Simulation summary

isolated W adatom on W(110) with in-surface Ga at a concentration of 1/4 ML / transition-state theory on PBEsol with r2SCAN+rVV10's prefactor (remark: not checked against measurements; the added element's arrangement is assumed; the prefactor is assumed, and may be tenfold off) / k_ex per path, adatom ↔ surface atom (T = 25 °C) 4.6e-16 s⁻¹ / k_ex per path, adatom ↔ surface atom (T = 100 °C) 1.6e-10 s⁻¹ / k_ex per path, adatom ↔ surface atom (T = 250 °C) 0.00033 s⁻¹ / k_ex per path, adatom ↔ surface atom (T = 400 °C) 1.0 s⁻¹
single Cu adatom on the Mo(110) surface alloy with 25 at.% Ga in the outermost layer / transition-state theory on r2SCAN+rVV10 (remark: not checked against measurements; the added element's arrangement is assumed; the prefactor is assumed, and may be tenfold off) / k_ex per path, adatom ↔ surface atom (T = 25 °C) 0.00011 s⁻¹ / k_ex per path, adatom ↔ surface atom (T = 100 °C) 0.19 s⁻¹ / k_ex per path, adatom ↔ surface atom (T = 250 °C) 900 s⁻¹ / k_ex per path, adatom ↔ surface atom (T = 400 °C) 98000 s⁻¹
a single Mo adatom on Cu(100) with Ti in a quarter of its top layer / transition-state theory on PBEsol (remark: not checked against measurements; the search for paths was incomplete; the adatom is metastable, as it's lower once it enters or rearranges the surface; a saddle lies slightly off the traced path; the added element's arrangement is assumed; the prefactor is assumed, and may be tenfold off) / k_ex per path, adatom ↔ surface atom (T = 25 °C) 3.3e+09 s⁻¹ / k_ex per path, adatom ↔ surface atom (T = 100 °C) 1.9e+10 s⁻¹ / k_ex per path, adatom ↔ surface atom (T = 250 °C) 1.5e+11 s⁻¹ / k_ex per path, adatom ↔ surface atom (T = 400 °C) 4.9e+11 s⁻¹
Cu monomer on Al(111) / transition-state theory on RPBE with r2SCAN+rVV10's prefactor (remark: the same calculation in r2SCAN+rVV10 missed its lab check on barriers; the prefactor is assumed, and may be tenfold off) / k_ex per path, adatom ↔ surface atom (T = 25 °C) 50000 s⁻¹ / k_ex per path, adatom ↔ surface atom (T = 100 °C) 1.8e+06 s⁻¹ / k_ex per path, adatom ↔ surface atom (T = 250 °C) 1e+08 s⁻¹ / k_ex per path, adatom ↔ surface atom (T = 400 °C) 9.8e+08 s⁻¹
isolated Pd adatom on Pd(100) / transition-state theory on RPBE with PBEsol's prefactor (remark: the same calculation in r2SCAN+rVV10 missed its lab check on barriers; the slab's magnetism may be an artefact; the prefactor is assumed, and may be tenfold off) / k_ex per path, adatom ↔ surface atom (T = 25 °C) 0.016 s⁻¹ / k_ex per path, adatom ↔ surface atom (T = 100 °C) 12 s⁻¹ / k_ex per path, adatom ↔ surface atom (T = 250 °C) 22000 s⁻¹ / k_ex per path, adatom ↔ surface atom (T = 400 °C) 1.4e+06 s⁻¹
isolated Pt adatom on Pt(110) / transition-state theory on PBEsol (remark: the same calculation in r2SCAN+rVV10 missed its lab check on barriers; the prefactor is assumed, and may be tenfold off) / k_ex per path, adatom ↔ surface atom (T = 25 °C) 0.0041 s⁻¹ / k_ex per path, adatom ↔ surface atom (T = 100 °C) 3.7 s⁻¹ / k_ex per path, adatom ↔ surface atom (T = 250 °C) 8800 s⁻¹ / k_ex per path, adatom ↔ surface atom (T = 400 °C) 650000 s⁻¹
single Mo adatom on the Co(0001) surface alloy with 25 at.% Sn in the outermost layer / transition-state theory on RPBE (remark: not checked against measurements; the adatom is metastable, as it's lower once it enters or rearranges the surface; the added element's arrangement is assumed; the prefactor is assumed, and may be tenfold off) / k_ex per path, adatom ↔ surface atom (T = 25 °C) 4.1e-10 s⁻¹ / k_ex per path, adatom ↔ surface atom (T = 100 °C) 9.6e-06 s⁻¹ / k_ex per path, adatom ↔ surface atom (T = 250 °C) 0.91 s⁻¹ / k_ex per path, adatom ↔ surface atom (T = 400 °C) 520 s⁻¹
single Mo adatom on the Ru(0001) surface alloy with 25 at.% Pb in the outermost layer / transition-state theory on PBEsol (remark: not checked against measurements; the adatom is metastable, as it's lower once it enters or rearranges the surface; the added element's arrangement is assumed; the prefactor is assumed, and may be tenfold off) / k_ex per path, adatom ↔ surface atom (T = 25 °C) 3.2e-16 s⁻¹ / k_ex per path, adatom ↔ surface atom (T = 100 °C) 1.4e-10 s⁻¹ / k_ex per path, adatom ↔ surface atom (T = 250 °C) 0.00039 s⁻¹ / k_ex per path, adatom ↔ surface atom (T = 400 °C) 1.4 s⁻¹
a single Rh adatom on Ir(100) / transition-state theory on RPBE with r2SCAN+rVV10's prefactor (remark: the same calculation in r2SCAN+rVV10 missed its lab check on barriers; the prefactor is assumed, and may be tenfold off) / k_ex per path, adatom ↔ surface atom (T = 25 °C) 6.6e-05 s⁻¹ / k_ex per path, adatom ↔ surface atom (T = 100 °C) 0.15 s⁻¹ / k_ex per path, adatom ↔ surface atom (T = 250 °C) 940 s⁻¹ / k_ex per path, adatom ↔ surface atom (T = 400 °C) 120000 s⁻¹
single Ru adatom on the Ta(110) surface alloy with 25 at.% Ag in the outermost layer / transition-state theory on PBEsol with r2SCAN+rVV10's prefactor (remark: not checked against measurements; the added element's arrangement is assumed; the prefactor is assumed, and may be tenfold off) / k_ex per path, adatom ↔ surface atom (T = 25 °C) 2.5e-16 s⁻¹ / k_ex per path, adatom ↔ surface atom (T = 100 °C) 1.1e-10 s⁻¹ / k_ex per path, adatom ↔ surface atom (T = 250 °C) 0.00029 s⁻¹ / k_ex per path, adatom ↔ surface atom (T = 400 °C) 1.0 s⁻¹